Simulation summary

Compound, Space group, Case, Method, Remark, Result
Nb4GaGe (101) surface, "P4/mcc, #124", 8.0-Å-thick slab, PBEsol, -, surface formation energy 2.37 J m⁻²
La6AgIn5, -, "(010) film, about 8 Å thick ({110} on the underlying cubic axes), with Ga for the outermost In", r2SCAN, -, D(E) averaged from about 0.2 eV below to about 0.2 eV above EF 0.934 states/eV per atom
nickel molybdate (110) surface, "Cmcm, #63", 14.1-Å-thick slab, r2SCAN+rVV10, "doubtful: the run may have ended in a false, metastable or unconverged electronic or spin state", total magnetic moment per atom 0.44 μB per atom
RuCu3Al8, "C222, #21", "neutral ruthenium antisite on the copper site (Ru_Cu) (site 1 of 3), 36 atoms per supercell", r2SCAN, -, D(E) averaged from about 0.4 eV below to about 0.4 eV above EF 0.369 states/eV per atom
Cd4ZnSe2S2Te, "C2, #5", -, PBEsol, -, atomic volume 26.6 Å3/atom
Au4In, C2/m, "neutral Kr interstitial, 30-atom cell", r2SCAN, -, maximum change in position of a host atom 1.796 Å
Hf4VN4 (100) surface, "I4/m, #87", 3.4-Å-thick slab, PBEsol, -, D(E) averaged from about 0.2 eV below to about 0.2 eV above EF 0.495 states/eV per atom; spin polarisation near the Fermi level 11.69 %
Cr4SnS8 (001) surface, "F-43m, #216", 10.0-Å-thick slab, HSEsol, -, total magnetic moment per atom 0.92 μB per atom
Pt5Ni (10-10) surface, "P-62m, #189", 12.2-Å-thick slab, HSE06, -, computed energy band gap 0.00 eV
In7GaSe8, -, "neutral In vacancy (site 3 of 3) in a sheet, 32-atom cell", HSE06, doubtful, work function Φ 6.04 eV
α-germanium telluride, -, "magnesium replacing germanium (Mg_Ge), 1 out of 16", HSE06, doubtful: it includes the strain energy of another functional's geometry, substitution energy -1.61 eV
Pt5PdCu4, "P4/mmm, #123", -, EAM (force field), -, frequency of the lowest Γ-point optical mode (negative values denote imaginary frequencies) 39.09 cm-1
ZrPtCuAl, "F-43m, #216", "neutral copper vacancy (V_Cu), supercell size: 32 atoms, reference: pure elements", r2SCAN, -, formation energy E_f -0.03 eV
Mg3WN3 (001) surface, "Cmcm, #63", 11.1-Å-thick slab, vdW-DF3-opt2, doubtful: it includes the strain energy of another functional's geometry, surface formation energy 1.20 J m⁻²
ErH3O3 (0001) surface, "P6_3/m, #176", 3.5-Å-thick slab, PBEsol, "not the ground state; doubtful: the run may have ended in a false, metastable or unconverged electronic or spin state", work function Φ 3.67 eV
α-tin(II) sulfide, -, "rhenium replacing tin, 1-in-16 replacement", AM05, doubtful: it includes the strain energy of another functional's geometry, substitution energy 3.56 eV
Zr2FeSi2, "C2/m, #12", -, SG4, -, D(E) averaged from about 0.2 eV below to about 0.2 eV above EF 0.558 states/eV per atom
ScSe2, "P-1, #2", "sheet, 3L", LDA, -, electron affinity χ 4.97 eV
Ni5Cu4, I4/mmm, -, MACE-MPA-0 (machine-learned potential), -, frequency of the lowest Γ-point optical mode (negative values denote imaginary frequencies) 147.1 cm-1
Sr2Mn2O5, "Pbam, #55", "lead replacing manganese (Pb_Mn), 1 out of 8", r2SCAN+rVV10, not the ground state, computed highest occupied to lowest unoccupied eigenvalue gap 0.057 eV
Al2NP (110) surface, "Pmc2_1, #26", 12.0-Å-thick slab, LDA, -, VBM depth below vacuum 5.47 eV
Ba2SnTiO6, "Fm-3m, #225", -, PBEsol, -, average electron effective mass 0.47 m_e
NaAuC2 (110) surface, "P4/mmm, #123", 13.1-Å-thick slab, PBEsol, -, surface formation energy 0.18 J m⁻²
YPd2Si2, -, "(100) film, about 8 Å thick, with platinum in place of the outermost palladium", PBEsol, -, work function Φ 4.36 eV